[DFT (LDA)] cubic Fe2 Th1 (space group Fd-3m), without spin polarization: density of states within about 0.2 eV of the Fermi energy = 1.818 states/eV per atom, relative energy vs. the run started from ferromagnetic order = 50.08 meV per Fe atom
[DFT-PBEsol] monoclinic Ag9 Cu1 In2 Sn4 (space group Cm): a-axis lattice constant = 10.61 Å, b lattice parameter = 9.646 Å, length of lattice vector c = 5.931 Å, crystallographic density D_x = 9.522 g/cm³, mean nearest-neighbour distance = 2.856 Å, interaxial angle β in the conventional cell = 92.21 degrees
[PBE+U] Na2CuF4 (space group P21/c) (remark: doubtful): average electron effective mass = 4.56 m_0
[DFT (LDA)] MoReSe4 (space group P-6m2), on the lattice of MoReS4 (remark: doubtful): density of states within about 0.2 eV of the Fermi energy = 0.419 states/eV per atom
[DFT-PBEsol] trigonal As1 Ga1 In1 Sb1 (space group P3m1): formation energy = -0.16 eV atom⁻¹
[MACE-MPA-0 (machine-learned potential)] tetragonal Ba2 Fe1 O6 Ta1 (space group P4/mmm), under uniaxial strain of -1.2% in the [100] direction (remark: not the ground state): strain energy = 1.396 meV per atom, longitudinal stress in uniaxial tension (+) or compression (−) = -2.717 GPa
[HSEsol] zinc-blende GaSb (space group F-43m): computed min. direct gap = 0.763 eV; vs measured: band gap = 0.75 eV (zincblende, 300 K, direct)
[DFT-PBE] cubic Ba1 O6 Sn1 Sr1 Ti1 (space group F-43m): average electron effective mass = 0.45 m_0
[DFT (LDA)] hexagonal Ga2 Se1 Te1 (space group P-6m2), 35% unlike-species pairs, P-6m2 ordering (remark: doubtful: it includes the strain energy of another functional's geometry): formation energy = -0.40 eV atom⁻¹
[DFT-PBEsol] SrTiO3 (space group P4mm) (remark: doubtful): frequency of the lowest Γ-point optical mode (negative values denote imaginary frequencies) = -41.45 cm⁻¹
[GW (G0W0@PBE)] tetragonal Ge1 O4 Zr1 (space group I-4m2): computed min. direct gap = 5.233 eV
[DFT-PBE] rhombohedral Al1 Co1 (space group R-3m): volume = 13.0 Å^3/atom